Computed values

BEEF-vdW gives SnSi8C (space group R3m) a formation energy of 0.30 eV per atom. SOGGA gives barium strontium zirconium oxide (Ba2Sr4ZrO8) (space group I4/mmm) (remark: doubtful: it includes the strain energy of another functional's geometry) a formation energy of -2.86 eV per atom. LDA gives Zr3Te3SSe2 (space group Cm) a formation energy of -1.22 eV per atom. LDA gives AuPbAs (space group R3m) (remark: doubtful: it includes the strain energy of another functional's geometry) a formation energy of 0.36 eV per atom. PET-OMAD-S (machine-learned potential) predicts that titanium niobium aluminum carbide (TiNb5Al2C4) (space group P3m1) has a formation energy of -0.65 eV per atom. PBEsol predicts that Ca4TaSbN6 (space group C2) has a formation energy of -0.94 eV per atom. optPBE-vdW predicts that copper niobium oxide (CuNb2O6) (space group P-1) (remark: not the ground state) has a formation energy of -2.39 eV per atom. HSE06 gives WPt5Al4 intermetallic (space group P4/mmm) (remark: doubtful: it includes the strain energy of another functional's geometry) a formation energy of -0.89 eV per atom. r2SCAN+rVV10 gives RuCu3 (space group Pm-3m) a formation energy of 0.30 eV per atom. PBEsol predicts that zinc mercury sulfide (Zn2HgS3) (space group I212121) has a formation energy of -0.47 eV per atom. rVV10 gives InGa3Se4I4 (space group P1) a formation energy of -0.66 eV per atom. RPA@r2SCAN gives SiWCN (space group P3m1) a formation energy of -0.04 eV per atom.